Simulation summary

Crystal, System, Method, Remark, Result
amorphous In-Zn oxide (In:Zn = 1:5), "Zn atom (bonded to 4 O; to 5 O without the defect; 3.71 Å from the defect) at an O vacancy holding one H (charge +1; as H on metal; the missing O was bonded to 4 Zn; nearest metals Zn at 1.8 Å, Zn at 1.8 Å, Zn at 2.4 Å, Zn at 2.9 Å and Zn at 3.1 Å)", r2SCAN, "not checked against measurements; a learned potential made the glass; without the cell's charged background, about 0.2 eV higher per unit of positive charge; with the core hole its sign may differ", initial-state Zn 1s binding-energy shift (relative to its element's mean in the defect-free film) -0.20 eV; initial-state Zn 1s binding-energy shift (relative to the same atom without the defect) 0.15 eV
a-InZnO (In:Zn = 1:1), "Zn atom (bonded to 4 O; 3.55 Å from the defect) at interstitial H (charge -1; as a hydroxyl; nearest metals Zn at 2.4 Å, Zn at 2.5 Å, In at 2.5 Å, In at 2.6 Å and In at 2.7 Å)", r2SCAN, "not checked against measurements; a learned potential made the glass; it may ionize in a larger cell; metals trap two of the electrons, and in HSE06 such forms are almost never as stable as charge +1; includes a lasting rearrangement of the glass; without the cell's charged background, about 0.2 eV higher per unit of positive charge; with the core hole its sign may differ", initial-state Zn 1s binding-energy shift (relative to its element's mean in the defect-free film) 0.18 eV; initial-state Zn 1s binding-energy shift (relative to the same atom without the defect) 0.00 eV
a-GaZnO (Ga:Zn = 1:1), "Zn atom (bonded to 3 O; to 4 O without the defect; 2.30 Å from the defect) at an O vacancy (charge 0; the missing O was bonded to 2 Ga and 2 Zn; nearest metals Ga at 1.4 Å, Ga at 1.6 Å, Zn at 2.3 Å, Zn at 2.8 Å and Zn at 2.9 Å)", r2SCAN, not checked against measurements; a learned potential made the glass; with the core hole its sign may differ, initial-state Zn 1s binding-energy shift (relative to its element's mean in the defect-free film) 0.53 eV; initial-state Zn 1s binding-energy shift (relative to the same atom without the defect) 0.66 eV
a-InZnO (In:Zn = 1:3), "Zn atom (bonded to 4 O; 2.73 Å from the defect) at an O vacancy (charge 0; the missing O was bonded to 3 In and 1 Zn; nearest metals In at 2.0 Å, In at 2.0 Å, In at 2.7 Å, Zn at 2.7 Å and Zn at 2.9 Å)", r2SCAN, not checked against measurements; a learned potential made the glass; it may ionize in a larger cell; with the core hole its sign may differ, initial-state Zn 1s binding-energy shift (relative to its element's mean in the defect-free film) 0.47 eV; initial-state Zn 1s binding-energy shift (relative to the same atom without the defect) 0.31 eV
amorphous InGaZnO_x (In/Ga/Zn molar ratio 1/1/2), "Zn atom (bonded to 4 O and 1 H; to 4 O without the defect; 2.06 Å from the defect) at interstitial H (charge -1; as H on metal; nearest metals Ga at 1.6 Å, Zn at 2.1 Å, Ga at 2.6 Å, Zn at 2.7 Å and Ga at 3.1 Å)", r2SCAN, "not checked against measurements; a learned potential made the glass; usually not the lowest form at this charge; without the cell's charged background, about 0.2 eV higher per unit of positive charge; with the core hole its sign may differ", initial-state Zn 1s binding-energy shift (relative to its element's mean in the defect-free film) -0.36 eV; initial-state Zn 1s binding-energy shift (relative to the same atom without the defect) -0.06 eV
a-GaZnO (Ga:Zn = 1:5), "Zn atom (bonded to 4 O; 2.11 Å from the defect) at an O vacancy (charge +2; the missing O was bonded to 4 Zn; nearest metals Zn at 2.1 Å, Zn at 2.3 Å, Zn at 2.3 Å, Zn at 2.4 Å and Zn at 2.9 Å)", r2SCAN, "not checked against measurements; a learned potential made the glass; without the cell's charged background, about 0.2 eV higher per unit of positive charge; with the core hole its sign may differ", initial-state Zn 1s binding-energy shift (relative to its element's mean in the defect-free film) 0.80 eV; initial-state Zn 1s binding-energy shift (relative to the same atom without the defect) 0.53 eV
amorphous InGaZnO_x (In/Ga/Zn molar ratio 1/3/2), "Zn atom (bonded to 3 O; to 4 O without the defect; 2.65 Å from the defect) at an O vacancy (charge 0; the missing O was bonded to 2 Ga and 1 Zn; nearest metals Ga at 1.5 Å, Ga at 1.8 Å, Zn at 2.7 Å, Ga at 3.4 Å and Zn at 3.5 Å)", r2SCAN, not checked against measurements; a learned potential made the glass; with the core hole its sign may differ, initial-state Zn 1s binding-energy shift (relative to its element's mean in the defect-free film) 0.38 eV; initial-state Zn 1s binding-energy shift (relative to the same atom without the defect) 0.70 eV
amorphous InGaZnO_x (In/Ga/Zn molar ratio 2/2/1), "Zn atom (neighbours O at 1.95, 1.96, 2.02 and 2.05 Å; nearest metal In at 3.05 Å), undefected host, quenched structure no. 8", r2SCAN, not checked against measurements; a learned potential made the glass, initial-state Zn 1s binding-energy shift (relative to its element's mean in the defect-free film) 0.41 eV